Crystal  Case  Theory  Remark  Adsorption energy (negative if bound) [eV]
TiF₄ on hydroxylated α-quartz SiO₂(0001) with 9.7 geminal (Q2) silanols per nm²  coverage 0.70 per nm², intact  ωB97M-V//r2SCAN+rVV10  the same calculation in r2SCAN+rVV10 missed its lab check  -0.87
SiCl₄ on the 2×1 reconstructed Si(100) surface terminated by one H per dimer atom  coverage 0.85 per nm², intact  ωB97M-V//r2SCAN+rVV10  not checked against measurements  -0.40